compound, symmetry, functional, result
AgBr12CuPd2, "C2/m, No. 12", r²SCAN+D3(BJ), density 5.017 g/cm^3; mean nearest-neighbor separation 2.489 angstrom; a-axis length 13.08 angstrom; lattice parameter b 10.69 angstrom; unit cell dimension c 6.596 angstrom; β (conventional cell) 105.4 °
Cu3Ni2Rh3, "Amm2, No. 38", GGA-PBEsol, density 10.62 g/cm^3; mean nearest-neighbor separation 2.535 angstrom; a-axis length 3.638 angstrom; lattice parameter b 7.262 angstrom; unit cell dimension c 7.303 angstrom; average bond length from Ni to its 12 closest atoms 2.564 angstrom
AsCrS4, "C2/m, No. 12", r²SCAN+rVV10, density 3.364 g/cm^3; mean nearest-neighbor separation 2.215 angstrom; a-axis length 11.29 angstrom; lattice parameter b 7.264 angstrom; unit cell dimension c 6.144 angstrom; β (conventional cell) 90.91 °
Br4Cl2H2KRb7, "Cm, No. 8", HSE, density 2.874 g/cm^3; mean nearest-neighbor separation 3.237 angstrom; a-axis length 16.28 angstrom; lattice parameter b 9.456 angstrom; unit cell dimension c 9.471 angstrom; β (conventional cell) 125.3 °
Co2Rh3NiAl6, Immm, GGA-PBEsol, density 7.241 g/cm^3; mean nearest-neighbor separation 2.512 angstrom; a-axis length 4.127 angstrom; lattice parameter b 5.805 angstrom; unit cell dimension c 12.39 angstrom; average bond length from Rh to its 8 closest atoms 2.523 angstrom
Cu2O6Pb3Sr, "C2, No. 5", r²SCAN, density 8.645 g/cm^3; mean nearest-neighbor separation 2.154 angstrom; a-axis length 5.287 angstrom; lattice parameter b 12.89 angstrom; unit cell dimension c 5.285 angstrom; β (conventional cell) 96.21 °
Co10CuNi, "Cm, No. 8", r²SCAN, density 9.195 g/cm^3; mean nearest-neighbor separation 2.447 angstrom; a-axis length 4.944 angstrom; lattice parameter b 8.029 angstrom; unit cell dimension c 6.591 angstrom; β (conventional cell) 100.8 °
Co3NiAg2Sb8, Cm, GGA-PBEsol, density 8.540 g/cm^3; mean nearest-neighbor separation 2.630 angstrom; a-axis length 18.07 angstrom; lattice parameter b 4.232 angstrom; unit cell dimension c 7.317 angstrom; β (conventional cell) 97.75 °